Calculated properties

When Sn-alloyed anatase TiO2 with 1 Sn on the Ti sublattice per 8 formula units ((101) film at -2% biaxial strain, space group Cm, the ideal anatase cell's axes, single domain at 0 K and fixed strain) is calculated with r2SCAN+rVV10 with PBEsol's Born charges and ε∞ (remark: this method missed its lab check), the out-of-plane dielectric constant between fields of ±1 MV/cm is 58.2, the out-of-plane ΔP at 1 MV/cm (stiffer polarity) is 4.95 μC/cm2 and the out-of-plane energy storage density at 1 MV/cm (stiffer polarity) is 2.46 J/cm³. When perovskite (SrTiO3)_4 containing 1 substitutional Hf at Ti positions (monodomain (001) film commensurately strained to SrMoO3, P1 phase, a ≤ b in pseudocubic notation, fixed-strain conditions at 0 K) is calculated with r2SCAN+rVV10 with PBEsol's Born charges and ε∞ (remark: this method missed its lab check; for one orientation of the dopants; seems to include a switch that may be irreversible; the cell is polar, so this may be a frozen ferroelectric's response; omits the quantum motion that keeps real SrTiO3 non-polar), the out-of-plane dielectric constant between fields of ±1 MV/cm is 185, the out-of-plane ΔP at 1 MV/cm (stiffer polarity) is 4.12 μC/cm2 and the out-of-plane energy storage density at 1 MV/cm (stiffer polarity) is 2.03 J/cm³. When TiO2:Dy (rutile, 2 Dy_Ti + 1 V_O in 16 f.u.) (lowest-energy ordering found, stress-free lattice, symmetry P1, ideal rutile axes chosen so that a ≤ b, single domain, mechanically clamped response at 0 K) is calculated with PBEsol (remark: the same calculation in r2SCAN+rVV10 missed its lab check; the rutile cell is partly reconstructed; the rutile cell can't hold a distortion that may lower it; the field probably drives it into or near another form; the cell is polar, so this may be a frozen ferroelectric's response; undoped rutile TiO2 comes out much too soft), the ΔD/(ε_0 ΔE) along c between E = ±1 MV/cm is 207, the field-induced polarization at 1 MV/cm along c (stiffer field polarity) is 9.93 μC/cm2, the stored energy per unit volume at 1 MV/cm applied along c in the stiffer sense is 4.78 J/cm³, the field-induced polarization at 1 MV/cm along c (softer field polarity) is 26.48 μC/cm2 and the energy stored per unit volume at 1 MV/cm with the field along c in the more easily polarised sense is 13.27 J/cm³. When anatase-phase TiO2 with 2 Sc substituted for Ti and 1 O atom removed in a cell of 24 formula units (lowest arrangement found, stress-free, space group Pmm2, the ideal anatase cell's axes a ≤ b, single domain at 0 K and fixed strain) is calculated with LDA (remark: the same calculation in r2SCAN+rVV10 missed its lab check), the dielectric constant along a between fields of ±1 MV/cm is 50.9, the field-induced polarization along a at 1 MV/cm is 4.42 μC/cm2 and the dielectric energy density under a field of 1 MV/cm applied along a is 2.19 J/cm³.